DFT results

vdW-DF-C09 run on ordered Mg0.2Cd0.4Hg0.4O (space group C2/m) (remark: doubtful: it includes the strain energy of another functional's geometry) finished: energy of mixing from MgCd4O5 and MgHg4O5 in the I4/m structure = -7.380 meV/atom